Calculated properties

Li₅NI₂ (Immm) | AK13 (remark: doubtful) | direction-averaged hole mass mh (harmonic mean): 6.149 m_e
Ba₂ZnCuAl₆ (R3̄m) | r2SCAN | density of electronic states g(E) within roughly 0.2 eV on either side of the Fermi level: 0.482 states/eV per atom
CsK₂AgO₂ (I4/mmm) | PET-OMat-S (machine-learned potential) | bulk modulus K: 27 GPa
MgCdO₂ (R3m), +3.6% biaxial strain in (0001), no Poisson relaxation | B1WC | theoretical Eg^dir: 1.946 eV